Task: estimate the RPBE at r²SCAN's lattice result for substitutional C on the Si site in beta-silicon nitride (Cs-symmetric defect, net charge +1).
Answer: mean C–N distance (defect C to 3 N neighbours) 1.402 Å